Calculated properties

Mg at the Σ11 (332)[1-10] symmetric tilt grain boundary in bcc Mo (substituted for Mo where the boundary is most open, one solute atom per 0.93 nm² of grain boundary) was studied in r²SCAN (remark: this method missed its lab check), where its E_seg vs. substitutional solute in bulk Mo (E_seg < 0: segregation favored) equals -0.30 eV.